First-principles data

With HSE, we obtain for Ca₂Ni(001) surface (space group Cmcm) (7.9 Å thick) a density of states within about 0.2 eV of the Fermi energy of 0.652 states/eV per atom.
With LDA, we obtain for MgZr₂As₂ (space group P4/mbm) a density of states within about 0.2 eV of the Fermi energy of 0.543 states/eV per atom.
With GGA-PBEsol, we obtain for La₃Rh₂AgIn₃(101̄0) surface (space group P6̄2m) (19.6 Å thick) a density of states within about 0.2 eV of the Fermi energy of 0.670 states/eV per atom.
Calculations on the (0001) surface of TaZn3 (space group P63/mmc) (15.5 Å film) with r2SCAN+SOC yield a density of states within about 0.2 eV of the Fermi energy of 0.489 states/eV per atom.
Calculations on the (100) surface of Cu2Zn3 (space group Fdd2) (6.5 Å film) with GGA-PBEsol (remark: doubtful: the cells may differ in a second way, such as a distortion that only some of them made, so their differences needn't come from the stated change) yield a density of states within about 0.2 eV of the Fermi energy of 0.334 states/eV per atom.
Calculations on a (110) film of Sr₄ZnIn (ca. 8 Å thick, outermost indium exchanged for gallium) with r²SCAN yield a density of states within about 0.2 eV of the Fermi energy of 0.848 states/eV per atom.
Calculations on MnFeNi₂(112̄0) surface (space group R3m) (3.7 Å thick) with r²SCAN yield a density of states within about 0.2 eV of the Fermi energy of 0.682 states/eV per atom, a spin polarization P close to the Fermi level of -55.78 % and a largest local spin magnetic moment μ_spin of 4.083 μB.
With HISS, we obtain for Ti₄FeZn (space group P4/mmm) a density of states within about 0.2 eV of the Fermi energy of 0.437 states/eV per atom.
Calculations on beta-H₂CoO₂ with r2SCAN+rVV10 yield a density of states within about 0.2 eV of the Fermi energy of 1.021 states/eV per atom, a spin polarization P close to the Fermi level of -100 % and a largest local spin magnetic moment μ_spin of 2.705 μB.
Calculations on TaCo₂Ni (space group I4̄m2) with vdW-DF-cx yield a density of states within about 0.2 eV of the Fermi energy of 0.925 states/eV per atom, a ⟨v_F⟩ of 2.062 10⁵ m/s, a spin polarization P close to the Fermi level of -43.98 % and a largest local spin magnetic moment μ_spin of 0.738 μB.
With r²SCAN, we obtain for the (100) surface of TiNb (space group P4/nmm) (13.0 Å film) a density of states within about 0.2 eV of the Fermi energy of 1.436 states/eV per atom.
With r²SCAN, we obtain for TiCo₆Al₅(010) surface (space group Cmmm) (12.0 Å thick) a density of states within about 0.2 eV of the Fermi energy of 0.499 states/eV per atom.